MgGeF6 [P-31c] by MVS -> conduction-band effective mass 0.63 m_0
ordered MgS0.5Te0.5 [I-42d] by HSE06 -> conduction-band effective mass 0.21 m_0
CuLi7 [Cmmm], at the lattice parameters of Ag7Cu by AM05 -> calculated band gap 0.00 eV
stannous bromide [Pnma], -3% uniaxial deformation along [001] by r²SCAN+rVV10 -> conduction-band effective mass 0.54 m_0
Co2NiTi [P4/mmm] by AM05 -> mean density of states in a window of roughly ±0.2 eV centred on E_F 0.940 states/eV per atom, avg. Fermi velocity v_F 2.341 10⁵ m/s, spin polarisation in the vicinity of the Fermi level -54.72 %, largest atomic spin magnetic moment 0.905 μB
CuPdZr2 [P4/mmm] by r2SCAN -> bulk modulus B_0 138 GPa
CNbTi [P-3m1], ordered P-3m1 structure with 12% unlike-atom pairs by r2SCAN -> unit cell dimension a 3.099 angstrom, cell parameter along the c axis 19.79 angstrom, volumetric mass density 6.167 g cm⁻³, average nearest-neighbor distance ⟨d_NN⟩ 2.154 angstrom
F6HgPb [R-3] by PBEsol -> calculated minimum vertical band gap 1.265 eV